DFT results

r²SCAN on HSE06 geometries predicts that Li on Ga's site next to Zn on Ga's site in β-Ga2O3 [C2/m] (charge 0, spin 1/2, on the Ga site with 4 O at a mean 1.84 Å and the Ga site with 4 O at a mean 1.84 Å, about C1 symmetry, nucleus: Ga with 6 O at 1.94 to 2.09 Å, 1.98 Å from the atom with the most spin) (remark: the isotropic part lacks core polarization; in a test radical the isotropic part was over 25% off the all-electron value) has a Fermi contact term for ⁶⁹Ga of -55.5 MHz and a Ga-69 dipolar hyperfine constant A_dip (A∥ = A_iso + 2A_dip) of 0.42 MHz. r²SCAN on HSE06 geometries predicts that a defect pair of a Fe substitutional on Ga and a Sn substitutional on Ga (Fe_Ga–Sn_Ga) in hexagonal GaN (charge 0, spin 2, about Cs symmetry, nucleus: Ga with 4 N at 1.90 to 1.97 Å, 3.2 Å from the atom with the most spin, mean of 2 alike) (remark: the isotropic part lacks core polarization; in a test radical the isotropic part was over 25% off the all-electron value) has a Fermi contact term for ⁶⁹Ga of 7.58 MHz and a Ga-69 dipolar hyperfine constant A_dip (A∥ = A_iso + 2A_dip) of 0.58 MHz. hybrid DFT (HSE06) gives a Ti substitutional on Ga (Ti_Ga) in zinc-blende GaAs (charge 0, spin 1/2, about D2d symmetry, nucleus: Ga with 4 As at 2.45 to 2.46 Å, 4.04 Å from the atom with the most spin, mean of 8 alike) (remark: the isotropic part lacks core polarization) a Fermi contact term for ⁶⁹Ga of 49.7 MHz and a Ga-69 dipolar hyperfine constant A_dip (A∥ = A_iso + 2A_dip) of 1.76 MHz.